clean molybdenum (110) versus OH-terminated amorphous HfO2 (6.7 OH/nm²), initial uptake of MoCl5 after the inhibitor pyridine (100 Pa; a layer with a one-molecule gap in each cell wherever it stays), precursor partial pressure 10 Pa
functional: transition-state theory on rev-vdW-DF2//r2SCAN+rVV10 (no better than guessing on published processes)
remark: this method missed its lab check on sticking probabilities; first steps on ideal surfaces, not a film's selectivity; one patch of a glass that a learned potential made; the limits are for a further step that takes 1 s or no time; this approach missed its lab check on selectivity; uptake on HfO2 may be too high; uptake on Mo(110) may be too high
lower bound on log10(r_uptake on Mo(110) / r_uptake on HfO2) at 550 °C: -3.0
upper limit of the log10 uptake-rate ratio Mo(110)/HfO2 at 550 °C: 0.0